Ca2NiAl4Sn2 [I4/mmm] was studied in r²SCAN, where its number of 5p electrons per tin atom in filled states equals 3.5 and its EF-referenced center of mass of the occupied Sn 5p partial DOS equals -2.74 eV.
Within r2SCAN+rVV10, C10H10O6 [P-1] is found to have a calculated electronic band gap of 3.52 eV.
Co2PaOsO8 [Cmmm] was studied in r2SCAN+U, where its heat of formation equals -1.99 eV atom⁻¹.
Within r2SCAN+U, Fe3Al2Si3O12 [Cc] is found to have an energy above the hull (EAH) of 0.0 meV/atom and a mass density of 4.31 g/cm^3. Measurements on Fe3Al2Si3O12 (almandine, Ia-3d) find a density of 4.313 g/cm³ (X-ray density).
MgPd9Cu2 [P4/mmm] was studied in r²SCAN, where its heat of formation equals -0.20 eV atom⁻¹.
Within r2SCAN+rVV10, Cs3Y3PuSe8 [R-3m] is found to have a mean atomic volume of 34.0 Å³/atom.
HfPd8Sb2 [Immm] was studied in r²SCAN, where its absorptive part ε2 of the interband dielectric function averaged from 800 to 2500 nm equals 38.
CePrO2Te [I4mm] was studied in r²SCAN, where its basal-plane hole effective mass equals 33 m_e and its hole mass parallel to the c-axis equals 18 m_e.